First-principles data

1. CoNi$_{2}$Cu$_{3}$Al$_{6}$ (#65), neutral Al monovacancy (V$_\text{Al}$) (14-fold site), 24-atom cell: PBEsol+DMFT maximum long-time d-shell magnetic moment in the paramagnetic phase 0.266 μB, max. instantaneous d moment 1.350 μB
2. Sc3GeS2 (Immm), (001) surface, 11.2 Å film: r²SCAN+SOC DOS near E$_{F}$ (about ±0.2 eV) 0.406 states/eV per atom
3. FrLuSe$_{2}$ (#166), (11$\bar{2}$0) surface, 6.2 Å film: mBEEF calculated minimum direct band gap 1.909 eV
4. CdZnIn$_{4}$O$_{8}$ (#12), neutral In monovacancy (V$_\text{In}$) (6-fold site), 28-atom cell: DD-RSH-CAM total spin magnetic moment of the cell 3 μB, max. atomic spin moment m$_{s}$ 0.812 μB